{"compound": "tetragonal ZnAg4Sr2Ge3", "space_group": "No. 115", "method": "PET-OMAD-S (machine-learned potential)", "C44 [GPa]": 23.46, "ω_max(Γ) of the simulation cell [cm⁻¹]": 198.7, "Hill-averaged Poisson ratio": 0.353, "polycrystalline longitudinal sound velocity [km/s]": 3.669, "polycrystalline shear wave velocity [km/s]": 1.749, "θD^el [K]": 212.7}
{"compound": "Cu2AuGaS4", "space_group": "I-42m", "method": "MACE-MPA-0 (machine-learned potential)", "C44 [GPa]": 27.71, "ω_max(Γ) of the simulation cell [cm⁻¹]": 294.2, "Hill-averaged Poisson ratio": 0.377, "polycrystalline longitudinal sound velocity [km/s]": 4.276, "polycrystalline shear wave velocity [km/s]": 1.898, "θD^el [K]": 235.9}
{"compound": "tetragonal GaTiSc", "space_group": "No. 129", "method": "PET-OMat-S (machine-learned potential)", "C44 [GPa]": 39.15, "ω_max(Γ) of the simulation cell [cm⁻¹]": 258.5, "Hill-averaged Poisson ratio": 0.325}
{"compound": "rhombohedral ZnSiO3 (zinc metasilicate)", "space_group": "No. 161", "method": "rigid-ion Morse (force field)", "C44 [GPa]": 50.61, "ω_max(Γ) of the simulation cell [cm⁻¹]": 935.7, "Hill-averaged Poisson ratio": 0.326, "polycrystalline longitudinal sound velocity [km/s]": 7.390, "polycrystalline shear wave velocity [km/s]": 3.758, "θD^el [K]": 606.2}